Al(C2H5)3F* + IrF5* → Al(C2H5)2F* + Ir(C2H5)F5* on IrAl(110) (Al/Ir termination) / optB88-vdW//rev-vdW-DF2 (remark: this method puts whole depositions too far uphill; a bond is so stretched that an adsorbate may be little more than its pieces) / reaction energy (each species adsorbed separately): 0.34 eV